crystal; case; method; remark; result
vacuum-separated HfO2 (-111) slab containing 6 cation layers and constructed from the monoclinic structure (space group P21/c); 2×1 cell, bare, doped with 2 Al for Hf and 1 O vacancy per 87 Å² cell, dopants in the second cation layer; r2SCAN on r2SCAN+rVV10 geometries; not checked against measurements; "ΔE_sol vs. corundum and monoclinic HfO2 1.420 eV per Al; Δ(E_vac,near − E_vac,far) on doping (faces near to and far from the dopants) -0.25 eV"
a free-standing (100) film of 6 cation layers cut from polar orthorhombic (Pca21) ZrO2; polar axis c, 1×2 cell, bare, doped with 1 Al for Zr and 1 interstitial H per 51 Å² cell, dopants in the second cation layer; r2SCAN+rVV10; "not checked against measurements; the doped film is only metastable"; "solution energy E_sol of Al from corundum and H2O, with release of monoclinic ZrO2 0.227 eV per Al; Δ(E_vac,near − E_vac,far) on doping (faces near to and far from the dopants) -0.31 eV"